- Hg3STe2 [Imm2]: hybrid DFT (HSE06) lowest optical phonon at the zone centre (negative if imaginary) 22.45 cm⁻¹